Computed values

r²SCAN gives an extra Ni atom in borophosphosilicate glass with three B and two P to 14 Si (charge 0, mean over cells) (remark: the glass is a bond-switching model) a Bader charge on the nickel (Ni) atom before migration of 0.80 e, a net spin moment at the initial site of the migration path of 1 μB, a nearest-neighbor distance of Ni in the initial state of migration of 1.83 Å and a deformation energy of the glass, initial site of the hop of 3.95 eV.
r²SCAN gives an Ni atom dissolved interstitially in amorphous La2Hf2O7 (charge state 0, averaged over the lowest-energy site in each cell) (remark: a learned potential made the glass) a Ni Bader charge of 0.13 e and a net spin moment of 0.0 μB.
r²SCAN predicts that an Ni atom dissolved interstitially in amorphous HfAl2O5 (charge state +3, averaged over the lowest-energy site in each cell) (remark: a learned potential made the glass) has a Ni Bader charge of 1.38 e and a net spin moment of 1 μB.
r2SCAN on r2SCAN+rVV10 geometries predicts that a surface Ni atom (bonded to 4 Si, and to 2 C of the adsorbate; 0.2 Å above the adsorbate-free surface's top heavy atom) beside reacted Pt(MeCp)Me3 (split into C2H6Pt (on Ni and Si), C6H7 (on Ni and Si) and CH3 (on Si)) on pristine NiSi(010) in the Pnma setting with b as the smallest lattice parameter (0.89 nm⁻² coverage) (remark: the thin slab distorts; the surface is metastable, as it has a lower form; other products may be lower) has a ground-state q_Bader(Ni) of -0.39 e and a Bader charge of Ni with the core hole (hole charge included) of -0.01 e.